Calculated properties

With HSE, we obtain for O_i point defect near the interface of a-HfO2 on a-SiO2 (5.3 Å into the amorphous HfO2 from interface 1, bonded to 2 O at charge +2, bonded to 3 Hf at charge -2) (remark: one site in one model; the defect moves or rebonds away from this site; not converged with the cell's size; this method missed its lab check) a thermodynamic transition level ε(+2/0) relative to the valence band maximum of amorphous HfO2 of 1.19 eV, a (+2/0) charge transition level below the CBM of amorphous HfO2 of 4.36 eV, a thermodynamic transition level ε(+2/0) relative to the valence band maximum of amorphous SiO2 of 1.94 eV, a (+2/0) charge transition level below the CBM of amorphous SiO2 of 5.53 eV, a thermodynamic transition level ε(0/-2) relative to the valence band maximum of amorphous HfO2 of 1.80 eV and a (0/-2) charge transition level below the CBM of amorphous HfO2 of 3.76 eV.